formula  symmetry  theory  lowest optical phonon at the zone centre (negative if imaginary) [cm⁻¹]
In2AlGaS4  I-42m  BEEF-vdW  -49.24
ZrW2MoSi8  Pmmm  PET-OMat-S (machine-learned potential)  131.1